DFT results

[r²SCAN] Na2Er2B2TeO10 [P21/c], (010)-oriented surface (remark: 4f levels left out): ionization potential (IP) = 5.8 eV